Simulation summary

Ba2Si (P31m); r2SCAN meta-GGA; unit-cell edge length a: 8.741 Å; c-axis lattice parameter: 5.196 Å
Cr3Ge (Pm-3n), Pd substituting for Ge, 25% Pd; r2SCAN meta-GGA; unit-cell edge length a: 4.569 Å; average distance from the impurity site to the 12 nearest atoms: 2.591 Å; atomic volume change ΔΩ/Ω_0: 1.496 %
trigonal Y3Pd2Zn (P-3m1); r2SCAN meta-GGA; unit-cell edge length a: 4.975 Å; c-axis lattice parameter: 12.21 Å; calculated density: 6.915 g/cm^3; avg. NN distance r_NN: 3.015 Å; minimum nearest-neighbour distance: 2.989 Å
hexagonal Nb3AsSe3 (P6_3/m); r2SCAN meta-GGA; unit-cell edge length a: 9.969 Å; c-axis lattice parameter: 3.535 Å
orthorhombic Ta3B4 (Immm), yttrium replacing tantalum (7-fold site), 1 of 15 replaced; r2SCAN meta-GGA; unit-cell edge length a: 3.140 Å; lattice parameter b: 3.316 Å; c-axis lattice parameter: 14.13 Å; average distance from the impurity site to the 7 nearest atoms: 2.483 Å; atomic volume change ΔΩ/Ω_0: 1.969 %
Nb3Sb2Te5 (I-43m), Sn substituting for Sb, 1 in 8; r2SCAN meta-GGA; unit-cell edge length a: 9.897 Å; average distance from the impurity site to the 7 nearest atoms: 3.086 Å; atomic volume change ΔΩ/Ω_0: 0.064 %
trigonal W2Mo2Se3Te5 (P3m1); r²SCAN+rVV10; unit-cell edge length a: 3.454 Å; c-axis lattice parameter: 27.59 Å
Sr3In4Ge2 (C2/m); r2SCAN meta-GGA; unit-cell edge length a: 12.21 Å; lattice parameter b: 4.650 Å; c-axis lattice parameter: 9.448 Å; calculated density: 5.607 g/cm^3; avg. NN distance r_NN: 2.943 Å; ∠(a, c) of the conventional cell: 106.8 deg